First-principles data

compound & system & theory & remark & diffusion barrier of interstitial C along [$\bar{1}$01] [eV] & diffusion barrier of interstitial C along [1$\bar{2}$1] [eV] \\
\hline
C diffusion along the coincidence interface between Cu (111) and the O-terminated (0001) face of α-quartz SiO$_{2}$ & matched at 4:1 surface cells, rotated by 0°, SiO2 strained by 2.8% and 2.8% & PBEsol & the same calculation in r2SCAN missed its lab check; an idealized interface & 0.41 & 0.41 \\
C diffusion along the coincidence interface of Cu(111) with two sheets of graphene & matched at 12:13 surface cells, rotated by 16.1°, graphene strained by -1.5% and -1.5% & rev-vdW-DF2 & the same calculation in r2SCAN missed its lab check; an idealized interface & 0.41 & 0.41 \\